ScAlN2 (No. 123) by DFT-PBEsol => K0 227 GPa
SrGaGeH (P3m1) by WC => V/N 18.8 Å³/atom